Calculated properties

1. amorphous HfO2 with 6.7 OH per nm², band of the Hf-O stretch of OH bonded to Hf (2 modes per cell), 1.2 nm² cell: DFT (PBEsol) (remark: such values missed their lab check in r2SCAN+rVV10; one small patch, and a learned potential made the glass) intensity-weighted centroid of the harmonic frequencies 553 cm⁻¹
2. β-Si$_3$N$_4$(0001) with 6.0 OH/nm² and 6.0 NH/nm², band of the N-H stretch of hydrogen-bonded NH bonded to two Si (one mode per cell) at the reacting site after the step O-H* + HfCl4 → O-HfCl3* + HCl, 1.5 nm² surface cell: HSE06-D3(BJ) (remark: not checked against measurements; the product may have lower forms) integrated IR absorption intensity per cell, polarised along the surface normal 32 km/mol
3. RuSi (Pm-3m), in shear on (110) along [1-11], other stresses relaxed: r2SCAN meta-GGA (remark: past the first instability in r2SCAN) d(Ru–Si) of the most stretched bond at shear strain γ = 14% 2.720 Å, d(Ru–Si) of the most stretched bond at shear strain γ = 17.5% 2.775 Å, d(Ru–Si) of the most stretched bond at shear strain γ = 19.8% 2.812 Å, d(Ru–Si) of the most stretched bond at shear strain γ = 21% 2.832 Å, d(Ru–Si) of the most stretched bond at shear strain γ = 22.8% 2.860 Å, d(Ru–Si) of the most stretched bond at shear strain γ = 24.5% 2.886 Å
4. CH$_3$N* → CH$_2$N* + H* on Al/Cu-terminated η2-CuAl(001) (axes b < c < a): harmonic transition-state theory on rev-vdW-DF2 (remark: this method missed its lab check on barriers) log10 of the forward rate coefficient in s⁻¹ at 200 °C 9.6, log10 of the forward rate coefficient in s⁻¹ at 300 °C 10.1, log10 of the forward rate coefficient in s⁻¹ at 400 °C 10.4, log₁₀(k_−1/s⁻¹), reverse step, per site with θ = 1 for each reacting adsorbate, T = 300 °C 11.1
5. indium zinc oxide (amorphous, 2 In per 1 Zn), In atom (neighbours O at 2.05, 2.12, 2.14, 2.27 and 2.45 Å; H at 1.87 Å; nearest metal Zn at 3.25 Å; 1.87 Å from the defect) at an O vacancy holding two H (charge +2; as one H on metal and a hydroxyl; the missing O was bonded to 4 In; nearest metals In at 1.9 Å, In at 2.0 Å, In at 2.4 Å, In at 2.6 Å and In at 3.3 Å): r2SCAN ΔSCF (remark: not checked against measurements; a learned potential made the glass; includes a lasting rearrangement of the glass; without the cell's charged background, about 0.2 eV higher per unit of positive charge) In 3d core-level shift (CLS) from the mean In binding energy in the pristine film -0.33 eV
6. macedonite (TiPbO$_3$), Mn dopant on a Pb site: r2SCAN meta-GGA (remark: this charge state isn't settled) QTAIM charge of the Mn atom with the defect in the 0 charge state 1.49 e
7. a regular Si-O bond near the interface of amorphous HfO2 on amorphous SiO2, 1.3 Å into the amorphous SiO2 from interface 1, total charge 0, reaction: among the atoms of Si-O + HCl, a step that breaks Cl-H and forms O-H and Si-Cl: r2SCAN meta-GGA (remark: one path at one site in one model; a more direct path may be much lower; more than one step, with one saddle converged; only H's modes are counted, with one too many at the saddle; not checked against measurements) ΔE$_{ZPE}$‡ (forward, H) -0.010 eV, zero-point energy contribution to the forward reaction barrier for deuterium -0.007 eV, ZPVE correction to the reverse reaction barrier with H -0.094 eV, zero-point shift of the backward barrier, ²H -0.067 eV, zero-point vibrational energy (ZPVE) correction to the energy of reaction, with H 0.084 eV, zero-point energy correction to the reaction energy, with deuterium 0.060 eV
8. 4H-SiC (P63mc), Ge on Si's site next to Mg on Si's site, on the hexagonal site of Si and the quasi-cubic site of Si, net spin 2 μB at charge 0 and 1 μB at charge -1: HSE06 hybrid DFT (remark: the pair isn't bound at some charges) charge-state transition level (0/-) referenced to the VBM 0.68 eV, charge-state transition level (0/-) under the CBM 2.46 eV
9. Me-amd* + HCOOH* → HMe-amd* + HCOO* on the Co(0001) surface, HMe-amd: N,N'-dimethylacetamidine, Me-amd: N,N'-dimethylacetamidinate: harmonic transition-state theory on RPBE//rev-vdW-DF2 log10 k$_{fwd}$ (s⁻¹ per site, unit coverages) at 200 °C 8.7, log10 k$_{fwd}$ (s⁻¹ per site, unit coverages) at 300 °C 9.3, log10 k$_{fwd}$ (s⁻¹ per site, unit coverages) at 400 °C 9.8, log₁₀(k_−1/s⁻¹), reverse step, per site with θ = 1 for each reacting adsorbate, T = 300 °C 10.7
10. gallium zinc oxide (amorphous, 1 Ga per 1 Zn), Ga atom (with a share of the trapped electrons; neighbours O at 1.87, 1.93 and 1.95 Å; nearest metal Ga at 2.49 Å; 1.63 Å from the defect) at an O vacancy (charge 0; the missing O was bonded to 2 Ga and 2 Zn; nearest metals Ga at 1.2 Å, Ga at 1.6 Å, Zn at 2.4 Å, Zn at 2.4 Å and Zn at 3.4 Å): r2SCAN ΔSCF (remark: not checked against measurements; a learned potential made the glass) Ga 2p core-level shift (CLS) from the mean Ga binding energy in the pristine film -0.21 eV
11. initially bare W(110), then modified (added H: 4.7 per nm²), recoil ejection of W from the surface, kick along the outward normal to the W atom, which has 10 W-W and 2 W-H bonds to the surface and lies 1.11 Å below the highest atom, 0.85 nm² cell at 0 K, one trajectory after a recoil of 11.54 eV: r2SCAN molecular dynamics local magnetic moment in the atomic spheres of the W at 161.42 fs 4.35 μB, local magnetic moment in the atomic spheres of the W at 210.32 fs 4.48 μB, local magnetic moment in the atomic spheres of the W at 271.33 fs 4.53 μB
12. bare Rh(111), ordered monolayer of the amine C12H27N (R-NH2 → RNH2*, R = dodecyl), 4.02 molecules per nm², 1 per cell: optB88-vdW on rev-vdW-DF2 geometries (remark: not checked against measurements; noisy by about 0.05 eV) work function of the surface without the monolayer 5.46 eV
13. Ge(100)-(2×1), with one SH and one H on each dimer, and every SH on the same side of the row, band of the S-H stretch of weakly hydrogen-bonded SH bonded to Ge (3 modes per cell), 1.3 nm² cell: rev-vdW-DF2 average length of the bonds undergoing the stretching vibration 1.363 Å
14. single O adatom on the bare anatase TiO$_2$(101) surface: rev-vdW-DF2 (remark: not checked against measurements) adsorption energy relative to the free atom (negative = bound) -2.465 eV
15. WO$_3$ in non-crystalline form, reaction W-O + HBr → W-Br + H-O of one molecule with one W-O bond, at one 1.7 Å bond picked for a low transition state, with the attacked W bonded to 5 O, and the leaving O to 1 W, in the product: r2SCAN+rVV10 (remark: a learned potential made the glass; other bonds change too; its cells are open ones, with large voids; the attacked bond doesn't fully break) attacked-W Bader charge 3.04 e, net Bader charge on the departing O -1.11 e, AIM charge on the bromine atom from the reactant molecule -0.44 e, Bader charge q(H) of the transferred atom 0.68 e
16. gallium zinc oxide (amorphous, 2 Ga per 1 Zn), O atom (bonded to 2 Ga and 1 Zn; 3.35 Å from the defect) at interstitial H (charge -1; as a hydroxyl; nearest metals Ga at 2.5 Å, Zn at 2.5 Å, Ga at 2.5 Å, Ga at 2.7 Å and Ga at 2.8 Å): r2SCAN meta-GGA (remark: not checked against measurements; a learned potential made the glass; metals trap two of the electrons; without the cell's charged background, about 0.2 eV higher per unit of positive charge; with the core hole its sign may differ) ΔE$_B$(O 1s, initial state) with respect to the pristine-film O average 0.05 eV, initial-state O 1s core-level shift (CLS) from the same atom's binding energy in the pristine structure 0.02 eV
17. an O vacancy in amorphous Al-Sn-Zn oxide (Al:Sn:Zn = 1:2:4), mean over sites: HISS + transition-state theory with r2SCAN prefactors (remark: a learned potential made the glass; not checked against measurements; in r2SCAN it would probably ionise first at most sites; a larger cell would probably lower r2SCAN's barrier at some sites) common logarithm of the vacancy jump frequency in s⁻¹ over the lowest barrier, charge state 0, at 100 °C -10.6, common logarithm of the vacancy jump frequency in s⁻¹ over the lowest barrier, charge state 0, at 250 °C -3.7, common logarithm of the vacancy jump frequency in s⁻¹ over the lowest barrier, charge state 0, at 400 °C 0.2
18. amorphous phase of In-Ga-Zn-O with 4:2:3 cation stoichiometry, O atom (neighbours Ga at 1.91 Å (which has 5 O), Ga at 2.13 Å (5 O), Ga at 2.23 Å (5 O), In at 2.25 Å (5 O)), defect-free, melt-quenched sample 6, broadened by 1 eV, energy scale aligned to the experimental peak of ZnO: r2SCAN with half a core hole (remark: such values missed their lab check; a learned potential made the glass) onset energy of the oxygen K-edge NEXAFS spectrum at the 0.25 Mb level 532.14 eV, centroid energy of the O K-edge absorption spectrum between 528 and 548 eV 538.64 eV, E$_{peak}$ (O K-edge XAS, peak 1 of 3) 534.9 eV, energy of the 2nd of 3 peaks in the O K-edge XANES 537.4 eV, energy of the 3rd of 3 peaks in the O K-edge XAS spectrum 540.9 eV
19. O vacancy with added H near the Al$_2$O$_3$/As-terminated In$_{0.5}$Ga$_{0.5}$As(001) interface, 5.2 Å into amorphous Al$_2$O$_3$ from interface 1, the upper As-terminated In$_{0.5}$Ga$_{0.5}$As(001) face against Al$_2$O$_3$: HSE06 hybrid DFT (remark: one site in one model; a lower structure may be missing; not checked against measurements) E$_{pass}$ (vs. H$_2$ molecules, E$_F$ at In$_{0.5}$Ga$_{0.5}$As midgap, exothermic if negative) -0.44 eV
20. C (Fd-3m, No. 227), O-O pair ($\mathrm{O_{C}}$–$\mathrm{O_{C}}$), charge +1, spin 1/2, about Cs symmetry, nucleus: C with 4 C at 1.54 to 1.55 Å, 2.51 Å from the atom with the most spin, mean of 2 alike: r2SCAN on HSE06 geometries (remark: in a test radical the isotropic part was over 25% off the all-electron value) isotropic ¹³C hyperfine coupling constant 15.1 MHz, dipolar part of the ¹³C hyperfine interaction, (A∥ − A$_{iso}$)/2 1.43 MHz
21. gaseous Ta(vinyl)Cl4, name: tetrachloro(vinyl)tantalum: G0W0@ωB97X-D3(BJ)//ωB97X-D3(BJ) (remark: not checked against measurements) IE of occupied level 1, numbered from the top with degenerate levels merged 10.6 eV, IE of occupied level 2, numbered from the top with degenerate levels merged 11.2 eV, IE of occupied level 3, numbered from the top with degenerate levels merged 11.7 eV, IE of occupied level 4, numbered from the top with degenerate levels merged 12.0 eV, IE of occupied level 5, numbered from the top with degenerate levels merged 12.5 eV, IE of occupied level 6, numbered from the top with degenerate levels merged 12.7 eV
22. wurtzite-phase Al$_{0.67}$Sc$_{0.33}$N(0001) layer between two molybdenum (110) contacts held at the same potential, 8 cation planes thick, ordered alloy with zigzag chains of the rarer cation, bcc Mo strained to fit the film, single domain, with Ti in place of the metal of the electrode's first plane at its top interface, polarized toward the top interface, at the interface that the polarization points toward: r2SCAN+rVV10 (remark: not checked against measurements; an interface reacted) distance between the film's outermost cation plane and the first electrode plane 2.50 Å, first-layer buckling of the electrode 0.75 Å, electrode Bader charge (half nearest the interface) 4.58 e/nm², mean Bader charge on the outermost nitrogen atoms of the film -2.12 e, maximum protrusion of film nitrogen beyond the film's outermost cations 2.39 Å
23. gaseous CHF2CF2CH2F, name: 1,1,2,2,3-pentafluoropropane: G0W0@ωB97X-D3(BJ)//ωB97X-D3(BJ) (remark: not checked against measurements) IE of occupied level 17, numbered from the top with degenerate levels merged 40.0 eV
24. wurtzite AlN (P63mc), S on N's site next to a vacancy of Al, charge +1, spin 3/2, about Cs symmetry, nucleus: N with 3 Al at 1.88 to 1.90 Å, with the most spin, mean of 3 alike: r2SCAN on HSE06 geometries (remark: the ground state is unsure) C$_Q$(¹⁴N) 5.24 MHz, integrated spin magnetization in the atom's Voronoi volume 0.792 electrons